Calculated properties

According to DFT (r2SCAN), the 99Ru Mössbauer spectrum of NiRu2IrAl4 (space group R-3m) has an isomer shift against Ru metal (Ru) of -0.42 mm/s, a quadrupole coupling (Ru) of 0.04 mm/s, a field gradient Vzz (Ru) of 0.51 ×10²¹ V/m² and a field gradient's asymmetry (Ru) of 0.00. At the DFT (r2SCAN) level, the 99Ru Mössbauer parameters of intermetallic RuAl3 (space group Cmcm) shows an isomer shift against Ru metal (Ru) of -0.30 mm/s, a quadrupole coupling (Ru) of -0.49 mm/s, a field gradient Vzz (Ru) of -6.38 ×10²¹ V/m² and a field gradient's asymmetry (Ru) of 0.61. At the DFT (r2SCAN) level, the 99Ru Mössbauer parameters of CsRu(PO4)2 (space group P-3) shows an isomer shift against Ru metal (Ru) of -0.01 mm/s, a quadrupole coupling (Ru) of -0.09 mm/s, a field gradient Vzz (Ru) of -1.21 ×10²¹ V/m² and a field gradient's asymmetry (Ru) of 0.56. At the DFT (r2SCAN) level, the 99Ru Mössbauer spectrum of Tm3Ru4Ge13 (space group Pm-3n) shows an isomer shift against Ru metal (Ru) of -0.34 mm/s, a quadrupole coupling (Ru) of 0.15 mm/s, a field gradient Vzz (Ru) of 1.94 ×10²¹ V/m² and a field gradient's asymmetry (Ru) of 0.00. According to DFT (r2SCAN), the 99Ru Mössbauer parameters of intermetallic Y2RuRh (space group P4/mmm) has an isomer shift against Ru metal (Ru) of -0.22 mm/s, a quadrupole coupling (Ru) of -0.16 mm/s, a field gradient Vzz (Ru) of -2.04 ×10²¹ V/m² and a field gradient's asymmetry (Ru) of 0.00. According to DFT (r2SCAN), the 99Ru Mössbauer parameters of intermetallic Zr6Co5Ru (space group Cmmm) has an isomer shift against Ru metal (Ru) of 0.19 mm/s, a quadrupole coupling (Ru) of -0.08 mm/s, a field gradient Vzz (Ru) of -1.06 ×10²¹ V/m² and a field gradient's asymmetry (Ru) of 0.00. According to DFT (r2SCAN), the 99Ru Mössbauer parameters of calcium ruthenium arsenide (CaRu4As12) (space group Im-3) has an isomer shift against Ru metal (Ru) of -0.38 mm/s, a quadrupole coupling (Ru) of 0.62 mm/s, a field gradient Vzz (Ru) of 8.06 ×10²¹ V/m² and a field gradient's asymmetry (Ru) of 0.00. At the DFT (r2SCAN) level, the 99Ru Mössbauer parameters of thallium silver ruthenium fluoride (TlAgRuF6) (space group C2) shows an isomer shift against Ru metal (Ru) of -0.35 mm/s, a quadrupole coupling (Ru) of 1.86 mm/s, a field gradient Vzz (Ru) of 24.0 ×10²¹ V/m² and a field gradient's asymmetry (Ru) of 0.14. According to DFT (r2SCAN), the 99Ru Mössbauer parameters of strontium copper ruthenium oxide (Sr2CuRuO6) (space group I4/m) has an isomer shift against Ru metal (Ru) of 0.25 mm/s, a quadrupole coupling (Ru) of -0.38 mm/s, a field gradient Vzz (Ru) of -4.89 ×10²¹ V/m² and a field gradient's asymmetry (Ru) of 0.00. At the DFT (r2SCAN) level, the 99Ru Mössbauer spectrum of Cd2Ru(CN)6 (space group P-31m) shows an isomer shift against Ru metal (Ru) of 0.01 mm/s, a quadrupole coupling (Ru) of -0.19 mm/s, a field gradient Vzz (Ru) of -2.51 ×10²¹ V/m² and a field gradient's asymmetry (Ru) of 0.00. At the r²SCAN+rVV10 level, the 99Ru Mössbauer parameters of C26H34Br4Ru2 (space group P-1) shows an isomer shift against Ru metal (Ru) of -0.68 mm/s, a quadrupole coupling (Ru) of 0.66 mm/s, a field gradient Vzz (Ru) of 8.49 ×10²¹ V/m² and a field gradient's asymmetry (Ru) of 0.64. At the DFT (r2SCAN) level, the 99Ru Mössbauer spectrum of LaMg2Ru (space group Pnma) shows an isomer shift against Ru metal (Ru) of -0.31 mm/s, a quadrupole coupling (Ru) of 1.12 mm/s, a field gradient Vzz (Ru) of 14.5 ×10²¹ V/m² and a field gradient's asymmetry (Ru) of 0.18. According to DFT (r2SCAN), the 99Ru Mössbauer parameters of intermetallic Mg2RuIrSn4 (space group Amm2) has an isomer shift against Ru metal (Ru) of -0.52 mm/s, a quadrupole coupling (Ru) of -0.25 mm/s, a field gradient Vzz (Ru) of -3.27 ×10²¹ V/m² and a field gradient's asymmetry (Ru) of 0.95. At the DFT (r2SCAN) level, the 99Ru Mössbauer parameters of yttrium scandium ruthenium telluride (Y3Sc3RuTe2) (space group P-62m) shows an isomer shift against Ru metal (Ru) of 0.24 mm/s, a quadrupole coupling (Ru) of 0.65 mm/s, a field gradient Vzz (Ru) of 8.36 ×10²¹ V/m² and a field gradient's asymmetry (Ru) of 0.00. According to DFT (r2SCAN), the 99Ru Mössbauer spectrum of LaRuSn2 (space group Cmcm) has an isomer shift against Ru metal (Ru) of -0.43 mm/s, a quadrupole coupling (Ru) of -0.07 mm/s, a field gradient Vzz (Ru) of -0.95 ×10²¹ V/m² and a field gradient's asymmetry (Ru) of 0.81. At the DFT (r2SCAN) level, the 99Ru Mössbauer parameters of intermetallic Fe2RuIr9 (space group P4/mmm) shows an isomer shift against Ru metal (Ru) of -0.17 mm/s, a quadrupole coupling (Ru) of -0.06 mm/s, a field gradient Vzz (Ru) of -0.74 ×10²¹ V/m² and a field gradient's asymmetry (Ru) of 0.52.